In the lab, Al0.2Ga0.8As (alloy, F-43m) shows a band gap of 1.7 eV (film, host layers of quantum well solar cell). When the (100) surface of Ga4AlAs5 (space group I-4) (9.0 Å film) is calculated with DFT (PBEsol), the calculated band gap is 0.80 eV.
When Pd$_{2}$Au$_{2}$Cu(110) (space group C2/m, #12) (14.1 Å thick film) is calculated with DFT (PBEsol), the calculated band gap is 0.00 eV.
In experiments on Sc2CdS4 (Fd-3m), the optical gap is 2.3 eV (spinel, optical absorption). When Sc2CdS4 (space group Fd-3m) is calculated with HSE06 hybrid DFT, the calculated band gap is 1.95 eV.
When a (100) film of HgZnS2 (about 10 Å thick (on the ordered crystal's own axes), with Se for the outermost S) is calculated with HISS+SOC, the calculated band gap is 2.61 eV.
When SrCu$_{2}$AsSb (space group P4/nmm, #129) is calculated with HSEsol, the calculated band gap is 0.00 eV.
We ran HSE06 hybrid DFT on Cu$_{2}$SiO$_{3}$(110) (space group Cmc2$_{1}$, #36) (14.0 Å thick film) and found that its calculated band gap is 2.57 eV.
We ran GW (G0W0 from r2SCAN) on Y2STeSe (space group Cm, No. 8) and found that its calculated band gap is 2.59 eV.
When Ag$_{2}$HgSnSeSTe$_{2}$ (space group Cm, #8) is calculated with HSE06 hybrid DFT, the calculated band gap is 0.28 eV.
When Sn2BiSbSe4S (space group Cm) is calculated with r2SCAN meta-GGA, the calculated band gap is 0.00 eV.
We ran DFT (PBEsol) on Ca$_{2}$Pd$_{6}$Ga(001) (space group C2/m, #12) (11.7 Å thick film) and found that its calculated band gap is 0.00 eV.
We ran HSE06 hybrid DFT on the (110) surface of Ta4NbIr5 (space group P4/mmm) (8.1 Å film) and found that its calculated band gap is 0.00 eV.
When Lu$_{2}$V$_{3}$O$_{8}$ (space group C2/m, #12) is calculated with HSE06 hybrid DFT, the calculated band gap is 1.66 eV.